Simulation summary

| Compound | Symmetry | System | Functional | Remark | Result |
|---|---|---|---|---|---|
| gas-phase O + SiH3N(CH3)2 abstraction product complex before dissociation into SiH3N(CH2)(CH3) and OH | - | total spin 1 | ωB97X-D3(BJ) | - | entropy relative to the separated reactants at 298 K and 1 bar -92.2 J/(mol K); net charge of the first reactant fragment from Hirshfeld population analysis 0.21 e; α minus β electron population on the first reactant's atoms 1.00 |
| hydroxylated (111) surface of bixbyite-type In2O3, bearing 3.4 bridging OH groups per square nanometre | - | reaction O-ZnMe* + H2O → O-Zn(OH)* + CH4 (co-reactant's ligand exchange; following O-H* + ZnMe2 → O-ZnMe* + CH4; the grafted Zn is bonded to one O and one OH of the surface), lateral cell area of 1.78 nm² | RPBE//r²SCAN+rVV10 | r2SCAN+rVV10 missed its lab check on barriers | activation energy from the adsorbed state 1.66 eV; energy of the transition state above the separated reactants 1.20 eV; backward barrier from the adsorbed products 0.95 eV |
| amorphous In-Ga-Zn oxide (In:Ga:Zn = 4:1:1) | - | In atom (bonded to 5 O and 1 H; to 6 O without the defect; 1.84 Å from the defect) at interstitial H (charge -1; as H on metal; nearest metals Zn at 1.8 Å, In at 1.8 Å, Zn at 3.2 Å, Ga at 3.4 Å and Ga at 3.7 Å) | HSE06 on r²SCAN geometries | such values missed their lab check, which had only other elements; a learned potential made the glass; usually not the lowest form at this charge; includes a lasting rearrangement of the glass | ¹¹⁵In NQCC (C_Q) 200 MHz |
| amorphous phosphosilicate with a 1:8 phosphorus-to-silicon atom ratio (represented by Si32P4O74) | - | reaction P-O + CH3OH → P-OCH3 + H-O of one molecule with one P-O bond, scissile bond of 1.59 Å chosen to give a low-energy product, attacked P center 4-fold coordinated by O, departing O 2-fold by P with a bond angle of 132° | r²SCAN+rVV10 | not checked against measurements; the glass is a bond-switching model | insertion energy of the intact molecule from the gas phase to a site beside the bond in the empty glass -0.18 eV |
| amorphous HfO2 on amorphous In2O3 | - | added N atom (bonded to 3 Hf at 2.12 to 2.24 Å and 1 In at 2.20 Å; at the interface) at an O vacancy with added N (charge -1; at the interface) in a stack | PBEsol ΔSCF on HSE06 geometries | atoms' shifts narrowly missed their lab check; one small model of the interface | XPS binding energy of N 1s from the valence-band edge of amorphous In2O3, with single-line calibration to experiment 393.85 eV |
| dissociation of [Pb(C6H5O2)(H2O)2]⁺ into [Pb(C6H4O2)(H2O)2] and H⁺ in aqueous solution | - | ligand, in any protonation state: catecholate | ωB97M-V/C-PCM//B3LYP-D4 with no outer waters and a literature proton hydration energy | the same calculation in ωB97M-V/SMD missed its lab check | pKa value at 25 °C -0.4 |
| Hf0.5Zr0.5O2 (polar orthorhombic, Pca2_1) co-doped with Gd on 6.25% and Ge on 3.12% of cation sites, with charge-compensating vacancies on 1.56% of the O sublattice | - | no applied stress, random alloy modelled by one Zr15Hf14Gd2GeO63 SQS, single-domain, axis convention: 1 the longest axis, 3 parallel to P on the fluorite-referenced branch | DFT-HSE06 | not checked against measurements; functionals disagree widely | piezoelectric strain coefficient d33 -0.5 pm/V; effective piezoelectric coefficient d33,f of a clamped film along c -1.96 pm/V |
| non-crystalline Ga-Zn oxide of metal composition Ga:Zn = 2:1 | - | O atom (bonded to 2 Ga and 1 Zn; 2.45 Å from the defect) at interstitial H (charge -1; as H on metal; nearest metals Zn at 1.6 Å, Ga at 1.9 Å, Ga at 2.9 Å, Ga at 2.9 Å and Ga at 3.0 Å) | DFT-r2SCAN | not checked against measurements; a learned potential made the glass; usually not the lowest form at this charge; without the cell's charged background, about 0.2 eV higher per unit of positive charge; with the core hole its sign may differ | O 1s BE shift (initial state only) vs. mean O BE of the defect-free film -0.76 eV; initial-state oxygen 1s core-electron binding energy minus that of the same atom without the defect -0.26 eV |
| reaction Cu(acac)2(g) + 3 Al(C2H5)3(g) → CuAl(s) + 2 Al(C2H5)2(acac)(g) + 5 C2H4(g) + 5/2 H2(g) | - | acac: acetylacetonate | r²SCAN+rVV10//rev-vdW-DF2 | this method missed its lab check, putting depositions too far uphill | reaction energy (electronic) -0.83 eV; reaction Gibbs energy at 200 °C with all gaseous species at partial pressures of 1 bar -4.61 eV; reaction Gibbs energy at 300 °C with all gaseous species at partial pressures of 1 bar -5.26 eV; reaction Gibbs energy at 400 °C with all gaseous species at partial pressures of 1 bar -5.90 eV |
| amorphous SiO2 with 4.1 OH per nm² | - | band of the Si-O stretch of OH bonded to Si (mixed with the bend of OH bonded to Si; motion of the slab's own bonds; the higher in wavenumber of 2 such; one mode per cell) at the reacting site after the step O-H* + O-MoCl4* → (O)2MoCl3* + HCl (earlier: MoCl5 binds at O-H and loses Cl as HCl), 1.5 nm² cell | r²SCAN+rVV10 | one small patch, and a learned potential made the glass; the product may have lower forms | d_avg of the bonds involved in the stretching mode 1.597 angstrom; k_∥ (Cartesian, interatomic, along the bond) 31.7 eV/Å²; share of the assigned vibration in the band 44 % |
| missing O atom with F added, near the boundary of amorphous Al2O3 on amorphous SiO2 | - | within non-crystalline Al2O3, 1.2 Å from interface no. 2 | DFT-HSE06 | one site in one model; shallow levels aren't counted | stable charge state across the a-Al2O3 band gap 1 e |
| entrance-channel complex for gas-phase formation of Sn(SiHCl2)Cl from SnCl2 and SiHCl by insertion | - | in the singlet electronic state | r²SCAN-D4//ωB97X-D3(BJ) | not checked against measurements | relative enthalpy ΔH at 298 K (isolated reactants taken as zero) -127.1 kJ mol⁻¹ |
| monoclinic HfO2 | - | C-Ca pair (C_O–Ca_Hf), charge -1, spin 1/2, on the O site with 3 Hf at a mean 2.08 Å, about C1 symmetry, nucleus: O with 3 Hf at 2.04 to 2.14 Å, 2.72 Å from the atom with the most spin | DFT-HSE06 | the sign means little, as η is near 1 | eQV_zz/h at the ¹⁷O nucleus -0.74 MHz; nuclear quadrupole coupling asymmetry η 0.99 |
| polar o-ZrO2 with 12.5% of the cations replaced by Eu and 3.12% of the O sites left vacant as compensation | - | no applied stress, random alloy modelled by one Zr28Eu4O62 SQS, single-domain, axis convention: 1 the longest axis, 3 parallel to P on the fluorite-referenced branch | DFT-r2SCAN | not checked against measurements; a more distorted form of the stress-free polar phase is lower | e31 -0.53 C/m2; e32 -1.11 C/m2; e15 -0.02 C/m2; e24 0.82 C/m2 |
| ZrHfO4 | Pc, no. 7 | C-Sc pair (C_O–Sc_Hf), polar orthorhombic phase, Hf and Zr in alternate (001) planes, charge +2, spin 1/2, on the O site with 1 Hf and 2 Zr at a mean 2.11 Å, about C1 symmetry, nucleus: Zr with 7 O at 2.09 to 2.26 Å, 3.21 Å from the atom with the most spin | DFT-HSE06 | the isotropic part is numerically unsure by about 3 MHz; the isotropic part lacks core polarization | isotropic hyperfine parameter a for zirconium-91 -16.4 MHz |
| clean cobalt (0001) surface | - | ordered monolayer of the alcohol C12H26O (R-OH → RO* + ½ H2, R = dodecyl) | r²SCAN+rVV10 on rev-vdW-DF2 geometries | this kind of calculation missed its lab check | optimal packing density among 3.81, 4.76 and 5.44 (lowest energy per molecule) 4.76 molecules/nm² |
| transition state in the aqueous cleavage of the Si-O bond of Si(CH3)(OH)2-OSiH3 (a cluster model of a low-k organosilicate) by H3PO4 | - | no further explicit waters, etchant at 1 mol/L, direct path with no adduct; at this point: Si-O forms, Si-O breaks and H transfer | ωB97M-V/SMD//B3LYP-D4 | - | WBI of the Si–O bond to the leaving group 0.42; IAO atomic charge at the Si centre 1.80 e; IAO partial charge of the leaving oxygen atom -0.82 e; WBI of the forming Si–O bond 0.49 |
| β-Ga2O3 (010) surface without adsorbates | - | surface Ga atom (bonded to 4 O, and to Cl of the adsorbate; 0.3 Å below the adsorbate-free surface's top heavy atom) beside reacted ZrCl4 (split into Cl3Zr (on Ga and O) and Cl (on Ga)), at a coverage of 0.73/nm² | PBEsol ΔSCF on r²SCAN+rVV10 geometries | its lab check passed, but had no case like this; the surface is metastable, as it has a lower form; its calibration, in a metal, may not carry over; other products may be lower | binding energy E_b of the gallium 2p3/2 level with respect to the vacuum level of the surface without adsorbates (calibrated to one measured line) 1123.03 eV |
| amorphous multicomponent oxide with In, Ga and Zn cations in a mole ratio of 1:4:1 | - | Zn atom (bonded to 4 O; 3.25 Å from the defect) at interstitial H (charge -1; as a hydroxyl; nearest metals Ga at 2.4 Å, Ga at 2.5 Å, Ga at 2.6 Å, Ga at 3.0 Å and In at 3.1 Å) | DFT-r2SCAN | not checked against measurements; a learned potential made the glass; metals trap two of the electrons, and in HSE06 such forms are almost never as stable as charge +1; without the cell's charged background, about 0.2 eV higher per unit of positive charge; with the core hole its sign may differ | Zn 1s BE shift (initial state only) vs. mean Zn BE of the defect-free film 0.18 eV; initial-state zinc 1s core-electron binding energy minus that of the same atom without the defect -0.14 eV |
| (-111) surface of β-ZrF4 | - | ligand transfer F* + Ga(NMe2)3 → NMe2* + GaF(NMe2)2, which hands NMe2 to a top Zr atom (originally bonded to 6 F), A = 1.80 nm² per surface cell | HSE06-D3(BJ)//r²SCAN+rVV10 | r2SCAN+rVV10 missed its lab check on barriers; a higher saddle may lie on the way; a lower path may exist | activation energy from the adsorbed state 0.88 eV; ΔE_TS (relative to the separated reactants) -0.61 eV; backward barrier from the adsorbed product state 0.30 eV |
| β-phase Si3N4 (0001) surface with areal densities of 6.0 NH2/nm² and 6.0 NH/nm² | - | band of the bend of CH bonded to two C (the 5th highest in wavenumber of 9 such; 2 modes per cell) at the reacting site after the step N-H* + SiPh(OMe)3 → N-SiPh(OMe)2* + MeOH, A_cell = 1.5 nm² | DFT-PBEsol | not checked against measurements; the product may have lower forms; rough, from few k-points | total in-plane IR intensity per cell (both components added) 5.3 km/mol |
| TaCl5 adsorbate on Al-terminated Al3Ta(110) bearing 7.2 Cl atoms nm⁻² | - | lateral cell area: 1.4 nm² | rev-vdW-DF2 | the surface itself rearranges; the layer rearranges into a lower form than its reference; may include a further rebuilding of the surface | total net Bader charge summed over the adsorbate atoms -0.31 e; ΔΦ_ads -0.02 eV; highest-frequency harmonic mode of the adsorbate 397 cm⁻¹ |
| Ti(N(CH3)2)2Cl2* → Ti(N(CH3)2)Cl2* + N(CH3)2* on Si/Ti-terminated Ti5Si3(0001) | - | - | RPBE//rev-vdW-DF2 | the program warned about an electronic state; the barrier may be far too high, as the path may not begin at the reactant's lowest pose; it probably has a faster way to split | reaction barrier measured from the adsorbed reactant 0.63 eV; transition-state energy referenced to the vapour-phase reactant -0.56 eV |
| 3C-SiC | F-43m, no. 216 | Ni atom occupying a Si lattice site (Ni_Si), 3C polytype, charge +1, spin 1/2, about C3v symmetry, nucleus: Si with 4 C at 1.87 to 1.89 Å, 3.13 Å from the atom with the most spin, mean of 3 alike | DD-PBE0 on HSE06 geometries | - | N↑ − N↓ in the atom's Voronoi cell 0.013 electrons |
| adsorbate-free InP(110) | - | etch step (*Br)(*P)InBr2 → the surface without it + InBr3(g) (InBr3 leaving; once the site has reacted with 3 Br2), A = 1.47 nm² per surface cell | rev-vdW-DF2//r²SCAN+rVV10 | not checked against measurements | reaction energy including product desorption 1.31 eV; reaction energy of the product desorption step 1.70 eV |
| amorphous multicomponent oxide with In, Ga and Zn cations in a mole ratio of 5:1:6 | - | O atom (bonded to 2 In and 1 Zn; 3.92 Å from the defect) at an O vacancy holding two H (charge 0; as one H on metal and a hydroxyl; the missing O was bonded to 2 In and 1 Ga; nearest metals Ga at 1.9 Å, In at 2.3 Å, In at 2.5 Å, Zn at 3.2 Å and Zn at 3.8 Å) | LAK on r²SCAN geometries | such values missed their lab check; a learned potential made the glass; it may ionize in a larger cell; the sign means little, as η is near 1 | ¹⁷O quadrupole coupling constant (C_Q) 4.33 MHz |
| transition state for conversion of Ta(OH)3Br2 and H2O into Ta(OH)4Br and HBr by homogeneous vapor-phase protonolysis | - | 2-step reaction in the singlet state, step 1 | ωB97X-D3(BJ) | - | d(Ta–Br) for the bond broken by the reaction 3.46 angstrom; Mayer bond order of the Ta–Br bond broken in the reaction 0.25; d(H–O) for the bond broken by the reaction 1.02 angstrom; Mayer bond order of the H–O bond broken in the reaction 0.80; r(Ta–O) for the bond made in the reaction 2.20 angstrom; Mayer bond order of the new Ta–O bond made by the reaction 0.49 |
| two-layer MoSSe stack with atomic planes Se, Mo, S, S, Mo, Se from bottom to top, in AbA AbA stacking | - | P = 8 GPa along the layer normal, ABC notation starting at the bottom, uppercase for anion sites | DFT (LDA) | not checked against measurements | ΔH relative to AbA BcB 371.32 meV per unit cell; interlayer distance between facing atomic planes 3.060 angstrom |
| rutile GeO2 | - | Si-vacancy pair (Si_Ge–V_O), charge +1, spin 1/2, about C2v symmetry, nucleus: Ge with 6 O at 1.88 to 1.93 Å, 3.41 Å from the atom with the most spin | DFT-HSE06 | this charge is never the stable one | ⁷³Ge NQCC (eQV_zz/h) 17.4 MHz; nuclear quadrupole coupling asymmetry η 0.58; N↑ − N↓ in the atom's Voronoi cell 0.020 electrons; s-orbital spin population in the atom's PAW sphere 0.011 electrons; p contribution to the site's PAW-sphere spin magnetisation 0.011 electrons; d-orbital spin population in the atom's PAW sphere 0.003 electrons |
| β polymorph of Ga2O3 (C2/m) with 6.3×10²⁰ thallium atoms per cm³ in place of 1.67% of its gallium atoms | - | uncharged dopants in a regular array, each next to 6 oxygen atoms, r2SCAN lattice as before doping, mirror-only site symmetry, SOC ignored | DFT-r2SCAN | not checked against measurements; another form is close in energy, and other methods may prefer it | electron–dopant scattering potential (rms matrix element × cell volume) for states 0.56 Å⁻¹ apart and 0.92 eV from the band edge 190 eV Å³ |
| pristine Cu(111) surface | - | reaction SiHMe3 → SiMe3* + H* (dissociative adsorption), lateral cell area of 0.88 nm² | r²SCAN+rVV10 | this method missed its lab check on barriers | activation energy from the adsorbed state 0.16 eV; energy of the transition state above the separated reactants -0.52 eV; reverse reaction barrier 0.56 eV; energetic span δE, max(E_j − E_i) with state j after state i 0.16 eV |
| O occupying an interstitial site at an asymmetric Σ = 75 grain boundary (52.2°, boundary planes (3 -4 0) and (2 -11 10)) in CsCl-type NiAl | - | MLFF-screened site, rank 1 out of 141 counting from the most stable, areal solute concentration 0.81 atoms/nm² | DFT-PBEsol | not checked against measurements; counted from an added atom in the bulk, though it's lower there on a host's site; may depend on the cell's size | segregation energy from an interstitial site in bulk NiAl (negative if bound) -1.95 eV |